At the r²SCAN level, Y₆NSe₃S₂ (C2/m) shows an Y–N nearest-neighbor distance of 2.49 angstrom, an Y–S nearest-neighbor distance of 2.71 angstrom and an Y–Se nearest-neighbor distance of 2.88 angstrom.

According to r²SCAN, ordered Sr₀.₅Ca₀.₅Zn₂ (Imm2) has a nearest-neighbour Zn–Zn distance of 2.65 angstrom, a Ca–Zn nearest-neighbor distance of 3.12 angstrom and a Sr–Zn nearest-neighbor distance of 3.17 angstrom.

According to r²SCAN, Ca₂Au₄InSi₃ (P-4m2) has an Au–Si nearest-neighbor distance of 2.39 angstrom, an Au–In nearest-neighbor distance of 2.72 angstrom and a Ca–Si nearest-neighbor distance of 3.24 angstrom.

According to r²SCAN, Li2ZrAs2 (P-3m1) has a Li–As nearest-neighbor distance of 2.51 angstrom and a Zr–As nearest-neighbor distance of 2.77 angstrom.

At the r²SCAN+rVV10 level, HgSb2 (Cmcm) shows a nearest-neighbour Sb–Sb distance of 2.91 angstrom and a Hg–Sb nearest-neighbor distance of 3.01 angstrom.

At the r²SCAN+rVV10 level, Cs3GeTe3 (C2/c) shows a nearest-neighbour Ge–Ge distance of 2.57 angstrom, a Ge–Te nearest-neighbor distance of 2.59 angstrom and a Cs–Te nearest-neighbor distance of 3.68 angstrom.

According to r²SCAN+rVV10, Ca₃AlSb₃ (Cmce) has an Al–Sb nearest-neighbor distance of 2.64 angstrom, a Ca–Al nearest-neighbor distance of 3.15 angstrom and a Ca–Sb nearest-neighbor distance of 3.15 angstrom.

According to r²SCAN, LaRu₂Zn₂C (P4/mmm) has a Ru–C nearest-neighbor distance of 2.06 angstrom, a nearest-neighbour Zn–Zn distance of 2.52 angstrom and a La–C nearest-neighbor distance of 2.80 angstrom.

At the r²SCAN+rVV10 level, C8H6ClN3O2S4 (P-1) shows a C–Cl nearest-neighbor distance of 1.71 angstrom and a C–S nearest-neighbor distance of 1.72 angstrom.

According to r²SCAN, Pt₂RhAl (Fmmm) has a Rh–Al nearest-neighbor distance of 2.49 angstrom and a Pt–Al nearest-neighbor distance of 2.51 angstrom.

According to r²SCAN, MgSc₂HfO₆ (R3) has a Hf–O nearest-neighbor distance of 2.03 angstrom, a Sc–O nearest-neighbor distance of 2.05 angstrom and a Mg–O nearest-neighbor distance of 2.08 angstrom.

At the r²SCAN level, Na2NiIO6 (C2/m) shows an I–O nearest-neighbor distance of 1.87 angstrom, a Ni–O nearest-neighbor distance of 2.00 angstrom and a Na–O nearest-neighbor distance of 2.27 angstrom.